Computed values

With LDA, we obtain for NaInSe2 [R-3m] (remark: doubtful: it includes the strain energy of another functional's geometry) an enthalpy of formation of -0.8 eV atom⁻¹.

Calculations on zinc-blende CdTe [F-43m] (+3% biaxial strain in the (001) plane) with GGA-PBEsol yield an E_strain of 6.871 meV per atom and a direction-averaged in-plane stress σ_ip (positive for tension) of 1.108 GPa.

With MEAM (force field), we obtain for Cu3Au-type PdCu3 (+0.8% biaxial strain in the (001) plane) (remark: without LO-TO splitting) a highest Γ-point phonon frequency of 211 cm⁻¹.

Calculations on CuAl3 [Cmmm, No. 65] with GGA-PBEsol yield an a-axis lattice constant of 5.444 Å, a cell parameter along the b axis of 7.767 Å, a c of 2.782 Å, a crystallographic density D_x of 4.080 g/cm^3 and a mean nearest-neighbour (NN) spacing of 2.722 Å.